First-principles data

| Compound | Space group | Functional | Direct absorption at 589 nm [per μm] |
|---|---|---|---|
| monoclinic RbFeH4 | C2/m, No. 12 | r2SCAN shifted to the HSE06 gap | 16 |